DFT results

At the ωB97M-V/SMD//B3LYP-D4 level, the second intermediate in the aqueous cleavage of the Si-F bond of Si(OH)3-F by acid hydrolysis with H3O⁺ (6 further explicit waters, etchant at 1 mol/L, associative path; at this point: adduct) shows a Si-F Wiberg bond order (bond to the leaving group) of 0.45, a partial charge on the central Si from IAO population analysis of 1.91 e and a charge of the departing F atom in the intrinsic atomic orbital basis of -0.63 e.